Simulation summary

| Crystal | System | Method | Remark | Result |
|---|---|---|---|---|
| CoCp(CO)2 adsorbed on bare C54-TiSi2(001) | associative (non-dissociative) adsorption at 0.64 nm⁻² | optB88-vdW | the thin slab distorts; the surface is metastable, as it has a lower form; at best metastable, as a reacted form is lower in r2SCAN+rVV10; a bond of the surface opens | shortest bond from adsorbate C to surface Ti 2.13 Å |
| Ru(EtCp)2 adsorbed on bare TiN(100) | coverage 0.86 per nm², intact | r²SCAN+rVV10 | - | shortest bond from adsorbate C to surface Ti 2.78 Å; largest change in Ru-C bond length on adsorption 0.021 Å |
| SiClCH3 adsorbed on Si/Ti-terminated Ti5Si3(0001) | - | rev-vdW-DF2 | the program warned about an electronic state; some starts fell apart, so it may be short-lived | shortest bond from adsorbate C to surface Ti 2.61 Å; shortest bond from adsorbate H to surface Ti 2.10 Å; shortest bond from adsorbate Si to surface Ti 2.43 Å; shortest bond from adsorbate Cl to surface Ti 2.44 Å; longest C-H bond length within the adsorbate 1.13 Å; C-Si bond length within the adsorbate 1.92 Å |
| chd adsorbed on Si-terminated TiSi(210) (axes b < c < a) | chd: 1,3-cyclohexadiene | rev-vdW-DF2 | - | shortest bond from adsorbate C to surface Ti 2.33 Å; shortest bond from adsorbate C to surface Si 1.96 Å; longest C-C bond length within the adsorbate 1.53 Å |
| InMe3 adsorbed on bare Ti(0001) | coverage 0.84 per nm², intact | rev-vdW-DF2 | the program warned about an electronic state; partly dissociated, with a bond stretched by over 18%; may include a change of the slab's magnetic state; at best metastable, as a reacted form is lower in r2SCAN+rVV10 | shortest bond from adsorbate C to surface Ti 2.08 Å |
| ZnEt2 adsorbed on chlorinated rutile TiO2(110), with 2.6 terminal Cl and 2.6 bridging Cl per nm² | coverage 0.87 per nm², intact | r²SCAN+rVV10 | at best metastable, as a reacted form is lower in r2SCAN+rVV10 | shortest bond from adsorbate C to surface Ti 2.65 Å; largest change in Zn-C bond length on adsorption 0.044 Å; largest change in C-C bond length on adsorption -0.020 Å; largest change in C-H bond length on adsorption 0.012 Å |
| CNH adsorbed on an aluminum-terminated γ-TiAl(110) slab | - | rev-vdW-DF2 | - | shortest bond from adsorbate C to surface Ti 2.00 Å; shortest bond from adsorbate C to surface Al 2.06 Å; shortest bond from adsorbate N to surface Al 1.90 Å; shortest bond from adsorbate N to surface Ti 2.42 Å; C-N bond length within the adsorbate 1.37 Å; N-H bond length within the adsorbate 1.02 Å |
| CH on Al-terminated Al3Ti(110) | - | rev-vdW-DF2 | - | shortest bond from adsorbate C to surface Ti 2.02 Å; shortest bond from adsorbate C to surface Al 2.08 Å; C-H bond length within the adsorbate 1.10 Å |